Simulation summary

optB88-vdW//rev-vdW-DF2 gives the dissociation of adsorbed CCH₂CHC into adsorbed CCHCHC and H on Ru(0001) (remark: not checked against measurements) an energy change of the surface reaction, each species adsorbed on its own of -0.33 eV.

rev-vdW-DF2//r2SCAN+rVV10 predicts that the reaction AlMe2(OiPr) → C5H12AlO* + H* (by C-H scission; AlMe2(OiPr) = isopropoxodimethylaluminium) on bare Mo(110) surface (1.12 nm² supercell) (remark: not checked against measurements; other bonds change too) has a final-state energy with products adsorbed, relative to reactants at infinite separation of -3.39 eV.

r2SCAN+rVV10 predicts that the reaction O-H* + SiMe2(C2H4CF3)(NMe2) → O-SiMe2(C2H4CF3)* + HNMe2 (SiMe2(C2H4CF3)(NMe2) = (dimethylamino)dimethyl(3,3,3-trifluoropropyl)silane) on methyl-terminated amorphous SiO₂ with residual OH (2.8 Si-CH₃ and 1.4 OH per nm²), a model of SiOCH (1.45 nm² supercell) (remark: not checked against measurements; one patch of a glass that a learned potential made; the slab may have a lower form) has a final-state energy with products adsorbed, relative to reactants at infinite separation of -1.58 eV, a reaction energy between isolated reactants and isolated products of -1.23 eV and an energy cost of desorbing the volatile by-product of 0.36 eV.